DFT results

1. Pt3GaB [P21/m]: r²SCAN n(Pt 5d) per atom summed over filled states 8.9, mean energy of the filled platinum 5d states measured from the Fermi level -3.82 eV, n(Ga 4s) per atom summed over filled states 1.2, mean energy of the filled gallium 4s states measured from the Fermi level -7.27 eV, n(Ga 4p) per atom summed over filled states 2.1, mean energy of the filled gallium 4p states measured from the Fermi level -4.24 eV